ωB97X-D3(BJ) predicts that gaseous NCl2Br⁻ (doublet, much stretched, anion of: bromodichloroamine) has a minimum internuclear distance r_min(N–Cl) of 1.722 Å and a N–Br separation of 2.744 Å.